Calculated properties

r2SCAN run on SrB2O4 (P21/c) finished: computed rate of change of the minimum vertical gap with the natural logarithm of volume = -9.78 eV, bulk modulus = 112 GPa